Simulation summary

Calculations on AgHg2ScSe3S (space group Cm) with MS0 (remark: doubtful) yield a directional harmonic mean hole mass ⟨1/mh*⟩⁻¹ of 0.653 mₑ.